DFT results

Within r²SCAN, SrYPuO<sub>6</sub> (P-31c) is found to have a shortest Pu–O bond length of 2.00 Å, a shortest Y–O bond length of 2.26 Å and a shortest Sr–O bond length of 2.56 Å.